First-principles data

## RuSi (space group #221), V_Ru–Cl complex, Cl with 6 Si and 2 Ru neighbors
r²SCAN results
remark: not checked against measurements; the small cell strains the interstitial, raising its energy
binding energy of interstitial Cl to the vacancy (positive if they attract, without zero-point energy): 4.47 eV
binding energy of interstitial Cl to the vacancy (positive if they attract, with zero-point energy): 4.48 eV

## IrAl (space group #221), V_Al–Cl complex, Cl with 8 Ir and 6 Al neighbors
r²SCAN results
remark: not checked against measurements; the real crystal is probably full of vacancies, unlike this ideal one; the small cell strains the interstitial, raising its energy
binding energy of interstitial Cl to the vacancy (positive if they attract, without zero-point energy): 4.02 eV
binding energy of interstitial Cl to the vacancy (positive if they attract, with zero-point energy): 4.06 eV

## RhAl (space group Pm-3m), Cl trapped at a vacancy of Al, Cl next to 8 Rh and 6 Al
RPBE on rescaled r2SCAN geometries results
remark: not checked against measurements; the small cell strains the interstitial, raising its energy
binding energy of interstitial Cl to the vacancy (positive if they attract, without zero-point energy): 4.05 eV
binding energy of interstitial Cl to the vacancy (positive if they attract, with zero-point energy from r2SCAN): 4.09 eV

## CuAl2 (space group #140), V_Cu–Cl complex, Cl coordinated by 4 Al and 2 Cu, one Al atom displaced from its own site onto the Cu sublattice
r2SCAN+rVV10 on rescaled r2SCAN geometries results
remark: not checked against measurements
binding energy of interstitial Cl to the vacancy (positive if they attract, without zero-point energy): 0.72 eV
binding energy of interstitial Cl to the vacancy (positive if they attract, with zero-point energy from r2SCAN): 0.72 eV

## NiSi (space group #62), V_Si–Cl complex, Cl coordinated by 6 Ni
PBEsol on rescaled r2SCAN geometries results
remark: not checked against measurements; the small cell strains the interstitial, raising its energy
binding energy of interstitial Cl to the vacancy (positive if they attract, without zero-point energy): 4.09 eV
binding energy of interstitial Cl to the vacancy (positive if they attract, with zero-point energy from r2SCAN): 4.08 eV

## Ni3Al (space group #221), V_Ni–Cl complex, Cl with 4 Ni and 4 Al neighbors
PBEsol on rescaled r2SCAN geometries results
remark: not checked against measurements; run without spin, though r2SCAN would give the crystal moments; the small cell strains the interstitial, raising its energy
binding energy of interstitial Cl to the vacancy (positive if they attract, without zero-point energy): 3.45 eV
binding energy of interstitial Cl to the vacancy (positive if they attract, with zero-point energy from r2SCAN): 3.48 eV